Formula	Functional	Interface energy [J/m²]
RhPb2 on F-terminated diamond(001)	r²SCAN	-3.89